the aqueous cleavage of the Si-O bond of Si(OH)3-OSi(CH3)3 (a cluster model of a silylated oxide or low-k film) by F⁻ (3 further explicit waters, etchant at 1 mol/L, associative path) was studied in B3LYP-D4/C-PCM (remark: this method missed its lab check), where its Gibbs free energy increase at 25 °C between the two points that define the ωB97M-V barrier equals 90.8 kJ mol⁻¹.
A Ta interstitial in MgAl₂O₄ spinel was studied in r²SCAN with HSE06 band edges (remark: a lower state may be missing), where its upper limit of the stable charge-state range equals 5 e and its lower limit of the stable charge states equals -1 e.
A Zn atom (bonded to 4 O; 3.21 Å from the defect) at an O vacancy holding one H (charge -1; as H on metal; the missing O was bonded to 2 In, 1 Ga and 1 Zn; nearest metals Ga at 1.8 Å, In at 2.1 Å, In at 2.2 Å, Zn at 2.2 Å and In at 3.5 Å) in amorphous In-Ga-Zn oxide (In:Ga:Zn = 5:1:3) was studied in LAK on r²SCAN geometries (remark: such values missed their lab check; a learned potential made the glass; it may ionize in a larger cell; metals trap two of the electrons, and in HSE06 such forms are almost never as stable as charge +1; the sign means little, as η is near 1), where its nuclear quadrupole coupling constant C_Q of ⁶⁷Zn equals 20.0 MHz.
A Zn atom (bonded to 4 O; 3.84 Å from the defect) at an O vacancy (charge +2; the missing O was bonded to 1 Ga and 2 Zn; nearest metals Zn at 2.3 Å, Zn at 2.4 Å, Zn at 2.9 Å, Ga at 3.0 Å and Ga at 3.1 Å) in amorphous In-Ga-Zn oxide (In:Ga:Zn = 1:3:6) was studied in HSE06 on r²SCAN geometries (remark: such values missed their lab check; a learned potential made the glass; includes a lasting rearrangement of the glass), where its nuclear quadrupole coupling constant C_Q of ⁶⁷Zn equals 30.6 MHz.
the aqueous-phase oxidation of Si(GeH₃)(SiH₃)(OH)-GeH₃ (a cluster representing SiGe) at the Si-Ge bond by the HO₂⁻ ion (stepwise oxidative pathway, 1 M etchant, 3 added explicit waters) was studied in LC-ωPBE-D3(BJ)/SMD//B3LYP-D4 (remark: this method missed its lab check; the change with temperature is unreliable; ωB97M-V's barriers for Ge and SiGe are far above those from measured etch rates), where its lg(k/s⁻¹) per bond from Eyring theory at 80 °C and c(etchant) = 1 mol/L equals 4.2.
Within harmonic transition-state theory on optB88-vdW//rev-vdW-DF2, the reaction Rh(acac)(CO)2* → Rh(CH3C(O)CHC(CH2)O)(CO)2* + H* on Rh(211) precovered with 1.7 acac per nm² (1.78 nm² cell, acac: acetylacetonate) (remark: the same calculation in rev-vdW-DF2 missed its lab check on clean surfaces' barriers; any barrier to entering the layer is left out; may be too fast, as any rise to the separated fragments isn't counted) is found to have a log10 γ (reaction probability per gas-phase collision with the surface, no blocking by the layer, 300 °C) of 0.0.
Within binary-encounter-Bethe (BEB) theory on G0W0 levels//ωB97X-D3(BJ), gaseous Mg(OH)(acac) (name: (acetylacetonato)(hydroxo)magnesium) (remark: not checked against measurements) is found to have a peak position of the electron-impact ionization cross section of 80 eV.
W substituting for Si at the coincidence interface of C54 TiSi2(001) with Ru(0001) (one solute atom per 0.79 nm², matched at 1:3 surface cells, rotated by 29.9°, Ru strained by 2% and 1.4%, with a the shortest axis and c the longest) was studied in PBEsol (remark: the same calculation in r2SCAN missed its lab check; an idealized interface, with no sites tried inside the Ru; the conductor would break within itself first), where its effect of solute on work of separation, per solute atom, Rice-Wang (positive = cohesion-enhancing, negative = embrittling), Ru-side fracture surface carrying the solute equals 1.16 eV.
Within rev-vdW-DF2, the reaction IrCp(CO)2* → Ir(cyclo[CCHCHCHCH])(CO)2* + H* on Ir(111) precovered with 3.7 NH per nm² (surface cell area 1.61 nm²) (remark: this method missed its lab check on clean surfaces' barriers; an adsorbate's ring lies on the surface, and has nearly left its metal; the layer has a lower arrangement that the search missed; the layer rearranges into a higher form than its reference, and a lower one may exist; the search may have missed a lower arrangement of the layer) is found to have an ETS − EIS, with the adsorbed reactant as initial state of 0.87 eV.
Within r²SCAN+rVV10, the reaction OH* + H2O2 → OOH* + H2O (surface group's replacement) on hydroxylated monoclinic HfO₂ (1̄11) with terminal and bridging OH densities of 2.3 and 2.3 nm⁻² respectively (1.31 nm² supercell) (remark: includes a rearrangement of the surface; the reference surface relaxed to a lower form; the surface rearranged as it relaxed) is found to have a zero-point energy correction to the adsorption energy before reaction of 0.06 eV.
A pair made of a Ga-on-Al substitution and an O vacancy in α-Al₂O₃ (charge +1, spin 1/2, about C1 symmetry, nucleus: Al with 5 O at 1.83 to 1.94 Å, 3.3 Å from the atom with the most spin) was studied in PBEsol on HSE06 geometries (remark: this charge is never the stable one; the isotropic part lacks core polarization), where its ²⁷Al Fermi contact coupling A_iso equals 80.8 MHz and its ²⁷Al anisotropic hyperfine constant b (A∥ = a + 2b) equals 8.37 MHz.
the post-reaction complex for the gas-phase silyl transfer HfF₄ + Si₂Cl₆ → Hf(SiCl₃)F₃ + SiCl₃F (in the singlet electronic state) was studied in ωB97X-D3(BJ), where its S − S(separated reactants) at 298 K and 1 bar equals -148.6 J/(mol K), its d(Hf–Cl) of the additional bond between the reactants equals 2.67 Å, its Mayer bond order for the additional inter-reactant Hf-Cl bond equals 0.42 and its Hirshfeld charge of the first reactant fragment equals -0.19 e.